First-principles data

* non-crystalline Al₂O₃ layer over a non-crystalline InGaZn₄O₇ underlayer, mean line of the regular Zn atoms inside the amorphous InGaZn4O7 in a stack: PBEsol on HSE06 geometries (remark: one small model of the interface) standard deviation over atoms of the initial-state Zn 2p shift 0.23 eV